Computed values

## orthorhombic ordered Zr₂Se₀.₇₅S₀.₂₅ in No. 44
DFT-r2SCAN results
volume: 21.6 Å³/atom

## monoclinic AgAu₈Pd₂ in No. 12
DFT-r2SCAN results
volume: 17.0 Å³/atom

## tetragonal BCCr₄ in No. 97
SevenNet-l3i5 (machine-learned potential) results
volume: 9.2 Å³/atom

## monoclinic TaTe₆Zr₂ in No. 12
rVV10 results
volume: 30.9 Å³/atom

## Ti5In2As in Fmmm
DFT-PBEsol results
volume: 16.8 Å³/atom

## cubic Nb₅Ta in No. 216
r2SCAN+SOC results
volume: 18.6 Å³/atom

## monoclinic MoS₆V₂ in No. 12
r2SCAN+D3(BJ) results
volume: 17.6 Å³/atom

## monoclinic ordered GaAs₀.₁₂₅P₀.₃₇₅Sb₀.₅ in No. 12
DFT-r2SCAN results
volume: 20.4 Å³/atom